First-principles data

In2Ga3N3As2 [R3m] by MACE-MPA-0 (machine-learned potential) → incompressibility 77 GPa
ordered PbSe0.8Te0.2 [R3m, #160] by r2SCAN+SOC → m_e* 0.69 m_e
Ga3RuCa2 [R-3m, #166] by DFT-PBEsol → near-Fermi-level density of states (DOS, window half-width ≈ 0.2 eV) 0.634 states/eV per atom, shear modulus (VRH average) 52.40 GPa, modulus of elasticity (Hill average) 130.2 GPa, elastic constant C11 140.1 GPa, elastic constant C12 45.45 GPa, elastic constant C13 55.64 GPa
Hf3S2Se2Te2 [P3m1], -2.25% biaxial strain in the (0001) plane, other dimensions held by rVV10 (remark: without LO-TO splitting) → maximum zone-center phonon frequency (no LO-TO splitting) 293 cm^-1